DFT results

| Compound | Symmetry | Case | observed | Theory | Calculated band gap [eV] |
|---|---|---|---|---|---|
| Ta$_{2}$Se$_{3}$ | P2$_{1}$/m, monoclinic | (100) in-plane biaxial strain of +1.5% | - | HSE06 | 0.00 |
| alpha-Ga$_{2}$O$_{3}$ | - | +6.75% [11$\bar{2}$0]/[1$\bar{1}$00] shear strain | unstrained Ga2O3 (α, corundum, R-3c): band gap 5.1 eV | PBEsol | 2.57 |
| Mo$_{5}$Ru | C2/m, monoclinic | - | - | PBEsol | 0.00 |
| MgCd$_{4}$Zn$_{3}$Te$_{8}$ | P3m1, trigonal | - | - | GW (G0W0@PBE) | 1.56 |
| Ti$_{3}$Pt$_{2}$NiSi$_{3}$ | P3m1, trigonal | - | - | LAK | 1.09 |
| LaGaWO$_{6}$ | P312, trigonal | - | - | evGW@r2SCAN | 5.15 |
| C$_{6}$H$_{8}$N$_{2}$ | P2$_{1}$/c, monoclinic | - | - | r2SCAN | 2.80 |
| CdZn$_{2}$O$_{3}$ | I$\bar{4}$m2, tetragonal | cell parameters taken from MgZn$_{2}$O$_{3}$ | - | HSE06@PBE | 1.76 |
| SnSeTe | P$\bar{3}$m1, trigonal | - | - | HSE06+D3(BJ) | 0.00 |
| MgY2SnO6 | P-6m2 | on the lattice of MgSc2SnO6 | - | HSE06 | 2.32 |
| γ-MgH$_{2}$ | Pbcn, orthorhombic | - | - | r2SCAN+D4 | 4.30 |
| Mg2MnIBr5 | Cm | spins alternating (010) planes | - | r2SCAN+rVV10 | 3.07 |